First-principles data

polar orthorhombic (Pca21) HfO2 with Ti on 6.25% of the cation sites, clamped to the polar phase's (001) plane at -2% biaxial strain, in its own lowest orientation, one quasi-random Hf30Ti2O64 cell by r2SCAN+rVV10 -> effective coordination number of Ti 6.0, mean Ti bond length 2.017 angstrom, effective coordination number of Hf 6.7, mean Hf bond length 2.128 angstrom, effective coordination number of O 3.4, mean O bond length 2.118 angstrom
layered Ruddlesden-Popper perovskite Sr$_{3}$Ti$_{2}$O$_{7}$, (001) film clamped to the lattice of SrMoO3, space group Fmm2 by r2SCAN+rVV10 (remark: not checked against measurements; functionals give different space groups) -> effective coordination number of Ti 5.8, largest deviation of Ti from its ideal lattice site 0.10 angstrom, largest deviation of O from its ideal lattice site 0.05 angstrom